## Ta2SSe3 [R3m], -3% biaxial strain in the (0001) plane
DFT-LDA results
mean density of states in a window of roughly ±0.4 eV centred on EF: 0.643 states/eV per atom

## trigonal Hf₃WS₄Te₄ [P3m1, no. 156], with the lattice vectors of WMo₃S₄Te₄
r²SCAN+rVV10 results
mean density of states in a window of roughly ±0.4 eV centred on EF: 0.559 states/eV per atom

## monoclinic Ni₄Pt₃IrSi₈ [Pm, no. 6], ε = +1.6% along [100], all other strain components zero
DFT (PBEsol) results
mean density of states in a window of roughly ±0.4 eV centred on EF: 0.279 states/eV per atom
strain energy Es: 3.455 meV atom⁻¹
applied uniaxial stress (σ > 0 for tension): 5.107 GPa

## orthorhombic In₅GaSbBi₅ [Pmm2, no. 25]
PBE+D3(BJ) results
mean density of states in a window of roughly ±0.4 eV centred on EF: 0.357 states/eV per atom

## Hf3Ti3CN5 [P2/m]
DFT (PBEsol) results
mean density of states in a window of roughly ±0.4 eV centred on EF: 0.368 states/eV per atom

## Pt4Na7Sb [R3m], on the lattice of Pt4Bi7Sb
DFT (PBEsol) results
mean density of states in a window of roughly ±0.4 eV centred on EF: 0.320 states/eV per atom

## monoclinic GeSi₂C₃ [C2/m, no. 12]
SCAN results
mean density of states in a window of roughly ±0.4 eV centred on EF: 0.166 states/eV per atom

## trigonal Al₂Zr₄CN [P3̄m1, no. 164]
DFT (PBE) results
mean density of states in a window of roughly ±0.4 eV centred on EF: 0.375 states/eV per atom

## monoclinic Ni₇PdSi₈ [Cm, no. 8], biaxially strained by -1% in the (001) plane
RPBE results
mean density of states in a window of roughly ±0.4 eV centred on EF: 0.286 states/eV per atom

## monoclinic SnNb₃S₆Se₂ [Pm, no. 6]
optB88-vdW results
mean density of states in a window of roughly ±0.4 eV centred on EF: 0.518 states/eV per atom

## Co4NiSi10 [Immm], at 8 GPa
DFT-LDA results
mean density of states in a window of roughly ±0.4 eV centred on EF: 0.275 states/eV per atom

## hexagonal W₃TaS₆Te₂ [P6̄m2, no. 187], biaxially strained by -1.5% in the (0001) plane
PBE+D3(BJ) results
mean density of states in a window of roughly ±0.4 eV centred on EF: 0.208 states/eV per atom
strain energy Es: 7.573 meV atom⁻¹
avg. in-plane stress (+ = tension): -4.092 GPa

## orthorhombic Nb₂ZrHfSi₈ [Imm2, no. 44]
DFT (PBE) results
mean density of states in a window of roughly ±0.4 eV centred on EF: 0.406 states/eV per atom

## RuCo2NiSi8 [C2/m], +1% biaxial strain in the (010) plane
TPSS results
remark: doubtful: the average over energy may be far from the value at the Fermi level itself, and can even change the other way
mean density of states in a window of roughly ±0.4 eV centred on EF: 0.368 states/eV per atom

## AgSbOTe [P3m1]
r2SCAN meta-GGA results
mean density of states in a window of roughly ±0.4 eV centred on EF: 0.374 states/eV per atom

## Co5Ni2SiGe3 [P-6m2], at 12 GPa
DFT (PBE) results
mean density of states in a window of roughly ±0.4 eV centred on EF: 0.808 states/eV per atom
spin polarization near EF: -22.14 %
largest atomic spin magnetic moment: 0.739 Bohr magnetons